- Si dangling bond back-bonded to three O atoms near the interface of SiO<sub>2</sub> on Si<sub>0.75</sub>Ge<sub>0.25</sub>(001) strained to Si, 3.6 Å into the amorphous SiO2 from interface 2, total charge 0, reaction: Si-F + H2O → Si-OH + HF: RPBE (remark: one path at one site in one model; the products have a lower arrangement; not checked against measurements) reverse energy barrier 0.50 eV, reaction energy, ΔE 0.75 eV
- hydroxylated α-cristobalite SiO<sub>2</sub>(101) with 4.9 single silanols per nm², reaction O-H* + HfCp(NMe2)3 → O-Hf(NMe2)3* + CpH (first ligand exchange), in-plane supercell area 1.63 nm²: ωB97M-V//r2SCAN+rVV10 (remark: r2SCAN+rVV10 missed its lab check on barriers; a higher saddle may lie on the way; other bonds change too) reverse reaction barrier relative to the adsorbed product state 1.41 eV
- Ru(0001) with 4.0×10¹⁴ cm⁻² Cl adsorbed on the terrace, etch step *RuCl + *Cl → RuCl2(g) (the Ru is an adatom, and takes Cl from the terrace), 1.01 nm² slab cell: r2SCAN+rVV10 (remark: not checked against measurements; a higher saddle may lie on the way; the product is barely a minimum) activation energy of the reverse reaction, measured from the adsorbed products 0.01 eV
- adsorbate-free Ge(100) reconstructed p(2×2) with buckled dimers, reaction HfCl3* → HfCl2* + Cl* (further dissociation; following HfCl4 → HfCl3* + Cl*; the grafted Hf is bonded to two Ge of the surface), in-plane supercell area 1.28 nm²: HSE06-D3(BJ)//r2SCAN+rVV10 (remark: not checked against measurements; other bonds change too) barrier for the reverse reaction 1.42 eV